Computed values

We ran r²SCAN molecular dynamics on the recoil ejection of SiH from the surface of Si(111), with one H on each top Si atom (kick along the outward normal to the group SiH as a whole, which has 3 Si-Si bonds to the surface and whose Si lies 1.50 Å below the highest atom, 1.15 nm² cell at 0 K, one trajectory after a recoil of 8.74 eV) and found that its perpendicular kinetic energy E⊥ of SiH at 110.43 fs is 0.38 eV.

When the recoil ejection of SiH from the surface of α-cristobalite SiO2(101) with 4.9 Si-H per nm² (kick along the outward normal to the group SiH as a whole, which has 3 Si-O bonds to the surface and whose Si lies 1.35 Å below the highest atom, 1.63 nm² cell at 0 K, one trajectory after a recoil of 23.13 eV) is calculated with r²SCAN molecular dynamics, the perpendicular kinetic energy E⊥ of SiH at 55.09 fs is 1.91 eV, the perpendicular kinetic energy E⊥ of SiH at 69.96 fs is 1.49 eV and the perpendicular kinetic energy E⊥ of SiH at 86.58 fs is 1.28 eV.